model structure 2 for the SiO$_2$-on-Si(001) system, Si atom (bonded to 1 O at 1.66 Å and 3 Si at 2.34 to 2.46 Å; 2.9 Å from the defect's centre; 2.0 Å into the Si from the interface) at interstitial H (charge 0; spin moment 1 μB; 0.1 Å into the Si from the interface) in a stack | HSE06 ΔSCF (remark: atoms' shifts narrowly missed their lab check; one small model of the interface; the mean of any spin-split line; the frozen core made Si's shifts 12% too large in test molecules) | ΔE$_B$(Si 2p) referenced to the mean E$_B$ inside the Si without the defect: 1.27 eV